First-principles data

PBEsol+DMFT gives NbCrBa₂O₆ (Fm3̄m, no. 225) (+1.6% uniaxial deformation along [111]) (remark: not the ground state) a long-time d-shell moment in the paramagnet (maximum over sites) of 2.888 μ_B and a maximum equal-time d-shell moment of 3.047 μ_B.